First-principles data

## the gas-phase ligand exchange Co(acac)2 + AlH(CH3)2 → CoH(acac) + Al(acac)(CH3)2, acac: acetylacetonate
PW6B95-D3(BJ)//ωB97X-D3(BJ) results
remark: not checked against measurements
heat of reaction ΔH at 298 K: -69.1 kJ mol⁻¹

## ligand-exchange pathway from NbH2Cl3 + SiH4 to NbH3Cl2 + SiH3Cl in the gas phase
r2SCAN-D4//ωB97X-D3(BJ) results
remark: not checked against measurements
heat of reaction ΔH at 298 K: 52.4 kJ mol⁻¹

## the gas-phase protolysis Ir(acac)(cod) + H2O2 → Ir(OOH)(cod) + Hacac, Hacac: acetylacetone (enol), acac: acetylacetonate, cod: 1,5-cyclooctadiene
PW6B95-D3(BJ)//ωB97X-D3(BJ) results
remark: the same calculation in ωB97M-V missed its lab check on transition metals' reaction enthalpies; a species has a lower, rearranged form; a species is a high-lying singlet, not what would really form
heat of reaction ΔH at 298 K: 107.0 kJ mol⁻¹

## reaction of Ti(CH3O)3Br with CH3OH to form Ti(CH3O)4 and HBr in the gas phase
PW6B95-D3(BJ)//ωB97X-D3(BJ) results
remark: the same calculation in ωB97M-V missed its lab check on transition metals' reaction enthalpies
heat of reaction ΔH at 298 K: 37.0 kJ mol⁻¹

## the gas-phase ligand exchange SiF3CH3 + Al(CH3)3 → SiF2(CH3)2 + Al(CH3)2F
CCSD(T)//ωB97X-D3(BJ) results
remark: not checked against measurements
heat of reaction ΔH at 298 K: -47.5 kJ mol⁻¹

## bimolecular gas-phase abstraction step CH3 + Pt(CH3)2(CO)2 → CH4 + Pt(CH2)(CH3)(CO)2
ωB97M-V//ωB97X-D3(BJ) results
remark: this method missed its lab check on transition metals' reaction enthalpies
heat of reaction ΔH at 298 K: -30.0 kJ mol⁻¹
Gibbs free energy change for the reaction at 100 °C and 1 bar: -26.5 kJ mol⁻¹
Gibbs free energy change for the reaction at 200 °C and 1 bar: -25.7 kJ mol⁻¹
Gibbs free energy change for the reaction at 300 °C and 1 bar: -24.9 kJ mol⁻¹
Gibbs free energy change for the reaction at 400 °C and 1 bar: -24.0 kJ mol⁻¹

## the gas-phase protolysis Ta(CH3O)3(NH2)2 + NH3 → Ta(CH3O)2(NH2)3 + CH3OH
ωB97M-V//ωB97X-D3(BJ) results
remark: this method missed its lab check on transition metals' reaction enthalpies
heat of reaction ΔH at 298 K: 56.0 kJ mol⁻¹
Gibbs free energy change for the reaction at 100 °C and 1 bar: 49.8 kJ mol⁻¹
Gibbs free energy change for the reaction at 200 °C and 1 bar: 47.3 kJ mol⁻¹
Gibbs free energy change for the reaction at 300 °C and 1 bar: 44.6 kJ mol⁻¹
Gibbs free energy change for the reaction at 400 °C and 1 bar: 41.7 kJ mol⁻¹

## gas-phase abstraction Ir(Me-amd)(CO)2 + Cl → Ir(CH3NC(CH2)NCH3)(CO)2 + HCl, Me-amd: N,N'-dimethylacetamidinate
PBE0-D3(BJ)//ωB97X-D3(BJ) results
remark: the same calculation in ωB97M-V missed its lab check on transition metals' reaction enthalpies
heat of reaction ΔH at 298 K: -37.7 kJ mol⁻¹

## ligand-exchange pathway from NiCl2 + SiH2I2 to NiClI + SiH2ClI in the gas phase
PBE0-D3(BJ)//ωB97X-D3(BJ) results
remark: not checked against measurements
heat of reaction ΔH at 298 K: -30.5 kJ mol⁻¹

## the gas-phase protolysis Sn(CH3)4 + HCOOH → Sn(HCOO)(CH3)3 + CH4
ωB97M-V//ωB97X-D3(BJ) results
heat of reaction ΔH at 298 K: -95.3 kJ mol⁻¹
Gibbs free energy change for the reaction at 100 °C and 1 bar: -89.9 kJ mol⁻¹
Gibbs free energy change for the reaction at 200 °C and 1 bar: -87.9 kJ mol⁻¹
Gibbs free energy change for the reaction at 300 °C and 1 bar: -85.9 kJ mol⁻¹
Gibbs free energy change for the reaction at 400 °C and 1 bar: -83.8 kJ mol⁻¹

## gas-phase reaction CH2CCHCHCHCCH → CHCCHCHCHCCH + H
ωB97M-V//PBE0-D3(BJ) results
ΔH_rxn at 298 K: 343.8 kJ mol⁻¹

## ligand-exchange pathway from TiH(CH3)Cl2 + SiH4 to TiH2(CH3)Cl + SiH3Cl in the gas phase
CCSD(T)//ωB97X-D3(BJ) results
remark: not checked against measurements
heat of reaction ΔH at 298 K: 128.0 kJ mol⁻¹

## gas-phase abstraction Sc(N(CH3)2)3 + O → Sc(CH3NCH2)(N(CH3)2)2 + OH
ωB97M-V//ωB97X-D3(BJ) results
remark: this method missed its lab check on transition metals' reaction enthalpies
heat of reaction ΔH at 298 K: -90.3 kJ mol⁻¹
Gibbs free energy change for the reaction at 100 °C and 1 bar: -104.0 kJ mol⁻¹
Gibbs free energy change for the reaction at 200 °C and 1 bar: -107.8 kJ mol⁻¹
Gibbs free energy change for the reaction at 300 °C and 1 bar: -111.7 kJ mol⁻¹
Gibbs free energy change for the reaction at 400 °C and 1 bar: -115.7 kJ mol⁻¹

## bimolecular gas-phase abstraction step GeH3 + TiF4 → GeH3F + TiF3
PBE0-D3(BJ)//ωB97X-D3(BJ) results
remark: the same calculation in ωB97M-V missed its lab check on transition metals' reaction enthalpies
heat of reaction ΔH at 298 K: 23.1 kJ mol⁻¹

## gas-phase silylation WH2Cp2 + SiHCl3 → WH(SiCl3)Cp2 + H2
ωB97M-V//ωB97X-D3(BJ) results
remark: not checked against measurements
heat of reaction ΔH at 298 K: -73.4 kJ mol⁻¹
Gibbs free energy change for the reaction at 100 °C and 1 bar: -52.5 kJ mol⁻¹
Gibbs free energy change for the reaction at 200 °C and 1 bar: -46.7 kJ mol⁻¹
Gibbs free energy change for the reaction at 300 °C and 1 bar: -41.2 kJ mol⁻¹
Gibbs free energy change for the reaction at 400 °C and 1 bar: -35.9 kJ mol⁻¹

## ligand-exchange pathway from InH2Cl + AlH3 to InH3 + AlH2Cl in the gas phase
r2SCAN-D4//ωB97X-D3(BJ) results
remark: not checked against measurements
heat of reaction ΔH at 298 K: -39.2 kJ mol⁻¹

## gas-phase protolysis Pt(CH3)3Cp + HCOOH → Pt(HCOO)(CH3)3 + CpH
PBE0-D3(BJ)//ωB97X-D3(BJ) results
remark: the same calculation in ωB97M-V missed its lab check on transition metals' reaction enthalpies
heat of reaction ΔH at 298 K: 51.3 kJ mol⁻¹

## bimolecular gas-phase insertion step SiHCl + InF3 → In(SiHClF)F2
PBE0-D3(BJ)//ωB97X-D3(BJ) results
heat of reaction ΔH at 298 K: -337.2 kJ mol⁻¹

## ligand-exchange pathway from TiBr4 + In(CH3)3 to Ti(CH3)Br3 + In(CH3)2Br in the gas phase
PW6B95-D3(BJ)//ωB97X-D3(BJ) results
remark: not checked against measurements
heat of reaction ΔH at 298 K: -20.0 kJ mol⁻¹

## ligand-exchange pathway from Ti(CH3)Cl3 + SiH2I2 to TiCl3I + SiH2ICH3 in the gas phase
ωB97M-V//ωB97X-D3(BJ) results
remark: not checked against measurements
heat of reaction ΔH at 298 K: -64.8 kJ mol⁻¹
Gibbs free energy change for the reaction at 100 °C and 1 bar: -64.2 kJ mol⁻¹
Gibbs free energy change for the reaction at 200 °C and 1 bar: -63.7 kJ mol⁻¹
Gibbs free energy change for the reaction at 300 °C and 1 bar: -63.2 kJ mol⁻¹
Gibbs free energy change for the reaction at 400 °C and 1 bar: -62.5 kJ mol⁻¹

## gas-phase reaction of NbI5 with HN(CH3)2 to form Nb(N(CH3)2)I4 by proton transfer and HI elimination
r2SCAN-D4//ωB97X-D3(BJ) results
remark: the same calculation in ωB97M-V missed its lab check on transition metals' reaction enthalpies
heat of reaction ΔH at 298 K: -12.6 kJ mol⁻¹

## ligand-exchange pathway from WBr5 + Al(CH3)2Cl to WBr4Cl + Al(CH3)2Br in the gas phase
PBE0-D3(BJ)//ωB97X-D3(BJ) results
remark: not checked against measurements; strong spin-orbit coupling is left out
heat of reaction ΔH at 298 K: 1.3 kJ mol⁻¹

## the gas-phase protolysis SiH3N(CH3)2 + (CH3)2NNH2 → SiH3NHN(CH3)2 + HN(CH3)2
CCSD(T)//ωB97X-D3(BJ) results
heat of reaction ΔH at 298 K: -1.2 kJ mol⁻¹

## gas-phase reaction MoOCl4 + Si(OH)(CH3)(OSiH3)2 → Mo(OSi(CH3)(OSiH3)2)(OH)Cl4, second reactant: a molecular model of a silanol beside a methyl; surface modeled: a low-k organosilicate
ωB97M-V//ωB97X-D3(BJ) results
remark: not checked against measurements
heat of reaction ΔH at 298 K: 21.0 kJ mol⁻¹
Gibbs free energy change for the reaction at 100 °C and 1 bar: 97.9 kJ mol⁻¹
Gibbs free energy change for the reaction at 200 °C and 1 bar: 118.7 kJ mol⁻¹
Gibbs free energy change for the reaction at 300 °C and 1 bar: 139.4 kJ mol⁻¹
Gibbs free energy change for the reaction at 400 °C and 1 bar: 159.9 kJ mol⁻¹